{"compound": "Ir3Ni", "space_group": "Pm-3m, #221", "system": "element: Ni", "method": "r²SCAN, harmonic", "r2SCAN rms vibrational amplitude of Ni per Cartesian direction at 298 K [Å]": 0.062}
{"compound": "NiBe3", "space_group": "Pm-3m", "system": "element: Ni", "method": "r²SCAN, harmonic", "r2SCAN rms vibrational amplitude of Ni per Cartesian direction at 298 K [Å]": 0.078}